Computed values

[HISS] interstitial H close to the interface of Al2O3 on the In-terminated (001) surface of InP, 0.7 Å into the amorphous Al2O3 from interface 2, the lower cation-terminated (001) face of InP against Al2O3, bonded to 1 O at charge +1, bonded to 1 In at charge -1 (remark: one site in one model; shallow levels aren't counted; includes a wider rearrangement of the stack; its depth differs with its charge): equilibrium defect charge state across the full band gap of InP = 1 e